{"compound": "NiO5Ti2", "space_group": "C2/c, no. 15", "method": "HSE", "calculated band gap [eV]": 3.73}
{"compound": "O9Rh2Se3", "space_group": "P63/m, no. 176", "method": "HSE", "calculated band gap [eV]": 3.40}
{"compound": "C16H2Br2F10N4", "space_group": "P-1, no. 2", "method": "HSE", "calculated band gap [eV]": 2.75}
{"compound": "Ba3Se5Si", "space_group": "Pnma, no. 62", "method": "r²SCAN+rVV10", "calculated band gap [eV]": 2.62, "experiment": "band gap = 2.58 eV (orthorhombic)"}
{"compound": "AgErSe2", "space_group": "P212121, no. 19", "method": "HSE", "remark": "4f levels left out", "calculated band gap [eV]": 2.03}
{"compound": "O7SnTi2Zn2", "space_group": "Cmcm, no. 63", "method": "r²SCAN", "calculated band gap [eV]": 2.80}
{"compound": "Au3CsRb2Sb2", "space_group": "R-3m, no. 166", "method": "r²SCAN+rVV10", "calculated band gap [eV]": 1.24}
{"compound": "AgS6Ti3", "space_group": "R-3, no. 148", "method": "r²SCAN", "calculated band gap [eV]": 0.00}
{"compound": "AlTe (aluminum monotelluride)", "space_group": "R3m, no. 160", "method": "HSE", "calculated band gap [eV]": 1.46}
{"compound": "RbUH2Br8", "space_group": "P-1", "method": "HSE", "calculated band gap [eV]": 2.81}
{"compound": "Ba8Pd2Rh", "space_group": "C2/m, no. 12", "method": "r²SCAN+rVV10", "calculated band gap [eV]": 0.00}
{"compound": "AmRbSe4", "space_group": "P4/nbm, no. 125", "method": "r²SCAN+rVV10", "calculated band gap [eV]": 0.00}
{"compound": "Br6CuNpTl", "space_group": "P-31c, no. 163", "method": "r²SCAN+U+rVV10", "calculated band gap [eV]": 0.77}
{"compound": "NiSi2Zn2", "space_group": "C2/m, no. 12", "method": "r²SCAN", "calculated band gap [eV]": 0.00}
{"compound": "MnAlTe4", "space_group": "P2/m", "method": "HSE", "calculated band gap [eV]": 0.00}
{"compound": "Ge3MoNi12", "space_group": "P4/mmm, no. 123", "method": "r²SCAN", "calculated band gap [eV]": 0.00}
{"compound": "HfIn2Nb", "space_group": "P4/mmm, no. 123", "method": "r²SCAN", "calculated band gap [eV]": 0.00}
{"compound": "NaHgPO4", "space_group": "Cmcm", "method": "HSE", "calculated band gap [eV]": 3.32}
{"compound": "Cs2LiS4V", "space_group": "Fddd, no. 70", "method": "HSE", "calculated band gap [eV]": 2.62}
{"compound": "Ca2GeO6Ti", "space_group": "P4/mmm, no. 123", "method": "HSE", "calculated band gap [eV]": 4.23}
{"compound": "BiNpO6Pb", "space_group": "P42nm, no. 102", "method": "HSE", "calculated band gap [eV]": 2.15}
{"compound": "BiSbSn2", "space_group": "R-3m, no. 166", "method": "HSE", "calculated band gap [eV]": 0.00}
{"compound": "LiBaH3", "space_group": "Pm-3m", "method": "HSE", "calculated band gap [eV]": 3.26}
{"compound": "AgBaF5", "space_group": "C2/c, no. 15", "method": "HSE", "calculated band gap [eV]": 2.08}
{"compound": "C14H14INO", "space_group": "P21, no. 4", "method": "r²SCAN+rVV10", "calculated band gap [eV]": 3.14}
{"compound": "Ni2RuY6", "space_group": "Immm, no. 71", "method": "r²SCAN", "calculated band gap [eV]": 0.00}
{"compound": "BaIr5La8", "space_group": "C2/m, no. 12", "method": "r²SCAN", "calculated band gap [eV]": 0.00}
{"compound": "NaO6Rb3Se2", "space_group": "P-3m1, no. 164", "method": "r²SCAN", "calculated band gap [eV]": 4.56}
{"compound": "HgK2NpS4", "space_group": "P2/m, no. 10", "method": "HSE", "calculated band gap [eV]": 1.60}
{"compound": "BaIrO6Ti", "space_group": "P312, no. 149", "method": "HSE", "calculated band gap [eV]": 2.00}
{"compound": "In2MgSr4", "space_group": "R-3m, no. 166", "method": "r²SCAN", "calculated band gap [eV]": 0.00}
{"compound": "HgMnO6Po", "space_group": "P312, no. 149", "method": "HSE", "calculated band gap [eV]": 1.40}